formula  symmetry  functional  volume [Å³/atom]
ZrTiFeNiSb$_2$  I2$_1$2$_1$2$_1$  r2SCAN+rVV10  17.8